First-principles data

CsYHgF6 [#47] by DFT (r2SCAN) => crystal density 4.42 g/cc, signed distance to the hull of all other phases (positive above) 137 meV per atom, E_coh 4.26 eV atom⁻¹
K2HoIO6 [#225] by DFT-PBE (remark: 4f moments left out) => magnetic moment 0.00 μB/atom
Sc3Pt4Si4 [Immm] by DFT-PBEsol => ΔHf -1.15 eV atom⁻¹
Ba3BiO3Br3 [R3m] by HSEsol => atomic volume 27.7 Å^3/atom